Simulation summary

InGa3P3Sb [Pm] was studied in HSE06, where its volume per atom equals 24 Å3/atom.
zinc-blende GaSb [F-43m] (at 1.5 GPa) was studied in r²SCAN, where its volume per atom equals 28 Å3/atom.
ordered Zn₀.₂Cd₀.₈S₀.₂Se₀.₈ [#44] was studied in HSE06 (remark: without LO-TO splitting), where its highest-frequency Γ mode without LO–TO splitting equals 271 cm⁻¹.
intermetallic PtAu₃ [#123] was studied in r²SCAN, where its DOS within ~0.2 eV of EF equals 0.386 states/eV per atom, its average Fermi velocity equals 8.128 10⁵ m/s, its isotropic shear modulus μ (Hill approximation) equals 25.10 GPa, its E_Hill equals 71.93 GPa, its second-order elastic constant C11 equals 204.4 GPa and its second-order elastic constant C12 equals 156.8 GPa.
Al4Se5S [P1] was studied in r²SCAN, where its mh* (harmonic average over directions) equals 1.215 m_0, its maximum zone-centre phonon frequency ω_max of the modelled cell equals 429.6 cm⁻¹ and its mixing enthalpy with respect to Cc Al₂Se₃ and Cc Al₂S₃ equals 5.860 meV/atom.
Within MS-B86bl, the strontium magnesium indium germanide SrMg₂InGe [#107] (remark: doubtful: it includes the strain energy of another functional's geometry) is found to have an E_f of -0.4 eV atom⁻¹.
Within r²SCAN, Cu₂GeS₂Se [#44] is found to have a volume per atom of 19 Å3/atom.
Within PBEsol, the silver copper scandium selenide AgCuSc₂Se₄ [#121] (remark: without LO-TO splitting) is found to have a highest-frequency Γ mode without LO–TO splitting of 272 cm⁻¹.
NbVS₃Te [#156] was studied in rVV10, where its wavenumber of the lowest-lying optical phonon at the Brillouin zone centre (negative if imaginary) equals 22.92 cm⁻¹.
ordered ZnS₀.₆Te₀.₄ [#5] (under uniaxial strain of -1.5% in the [010] direction) was studied in r2SCAN+SOC, where its computed E_gap equals 1.9 eV.
Within r²SCAN, MgLi2SiTe4 [I-42m] is found to have a unit-cell edge length a of 6.205 Å, a lattice parameter c of 12.62 Å, a mass density of 3.941 g/cm³, an average nearest-neighbor distance ⟨dNN⟩ of 2.617 Å, a distance from lithium to the closest atom in its first coordination shell of 2.731 Å and a longest Li–neighbour distance in the first coordination sphere of 2.731 Å.
Within r2SCAN+D3(BJ)-ATM, Ca2CdWO6 [R3] (remark: without LO-TO splitting) is found to have a highest-frequency Γ mode without LO–TO splitting of 811 cm⁻¹.
the magnesium vanadium oxide Mg₅VO₆ [#12] was studied in BLYP, where its maximum local spin moment equals 2.576 μ_B.
Within BEEF-vdW, Ca3MgCu2 [P4/mmm] (+0.5% biaxial strain in the (100) plane) is found to have a volume per atom of 26 Å3/atom.
antiperovskite Sc₃InN [#221] (under uniaxial strain of -2.4% in the [110] direction) was studied in LDA, where its DOS within ~0.2 eV of EF equals 0.466 states/eV per atom.
Within HSE06, In₂SnTeO₈ [#65] (2 GPa) (remark: without LO-TO splitting) is found to have a highest-frequency Γ mode without LO–TO splitting of 789 cm⁻¹.
Within r²SCAN, Ir₂RhTe₃S₆ [#12] is found to have a computed E_gap of 0.0 eV.
the magnesium hafnium carbide MgHf₃C [#221] was studied in LDA, where its bulk modulus K equals 149 GPa.
Within WC, ordered AgI₀.₂₅Cl₀.₂₅Br₀.₅ [#82] is found to have a mh* (harmonic average over directions) of 0.493 m_0.
CdInAsTe [#160] was studied in SCAN+rVV10, where its E_f equals -0.3 eV atom⁻¹.
Within PET-OMat-S (machine-learned potential), WNb₂C₂Si [#194] (remark: without LO-TO splitting) is found to have a highest-frequency Γ mode without LO–TO splitting of 640 cm⁻¹.
the zinc aluminum zirconium nitride ZnAl₂ZrN₄ [#6] was studied in LDA, where its E_f equals -1.3 eV atom⁻¹.
Ag2ScBO4 [I-4] was studied in PET-MAD-S 1.6 (machine-learned potential), where its volume per atom equals 12 Å3/atom.
intermetallic VAl₂W₃ [#123] was studied in rev-vdW-DF2, where its DOS within ~0.2 eV of EF equals 0.724 states/eV per atom.
Within r²SCAN, intermetallic SrMgPt₂Sn [#119] is found to have a unit-cell edge length a of 4.358 Å, a lattice parameter c of 11.70 Å, a mass density of 9.282 g/cm³ and an average nearest-neighbor distance ⟨dNN⟩ of 2.811 Å.
intermetallic YZnSn₂ [#129] was studied in PBEsol, where its wavenumber of the lowest-lying optical phonon at the Brillouin zone centre (negative if imaginary) equals 56.73 cm⁻¹.
ZnIn₂S₂Se₂ [#1] was studied in PBEsol, where its bulk modulus K equals 35 GPa.
Within PBEsol, Ta₂RhNiCu₂Al₂ [#115] is found to have a volume per atom of 14 Å3/atom.
Within EAM (force field), intermetallic Ag₈Al [#139] (ε_biax = -3% in the (110) plane) (remark: without LO-TO splitting) is found to have a highest-frequency Γ mode without LO–TO splitting of 240 cm⁻¹.
Within rev-vdW-DF2, ordered Sr₀.₇₅Ba₀.₂₅S [#221] is found to have a wavenumber of the lowest-lying optical phonon at the Brillouin zone centre (negative if imaginary) of 71.63 cm⁻¹.
Within r²SCAN, ordered Zr₀.₇₅Hf₀.₂₅N [#25] is found to have a mass density of 8.831 g/cm³, an average nearest-neighbor distance ⟨dNN⟩ of 2.278 Å, a unit-cell edge length a of 3.175 Å, a length of lattice vector b of 5.471 Å, a lattice parameter c of 5.501 Å and an average of the 6 shortest interatomic distances from the Hf site of 2.271 Å.
Ca2SnF8 [C2/m] was studied in HSE06, where its computed minimum direct band gap equals 7.168 eV.